According to HSE06, the Hf_Al-Ga_Al associate in wurtzite AlN [P6_3mc] (charge 0, spin 1/2, about C1 symmetry, nucleus: Al with 4 N at 1.87 to 1.90 Å, 5.34 Å from the atom with the most spin) (remark: the isotropic part lacks core polarization) has a smallest-magnitude principal value of the ²⁷Al hyperfine tensor of 23.0 MHz, an aluminum-27 A-tensor principal value ranked second by magnitude of 23.1 MHz and an aluminum-27 A-tensor principal value with the largest magnitude of 26.6 MHz.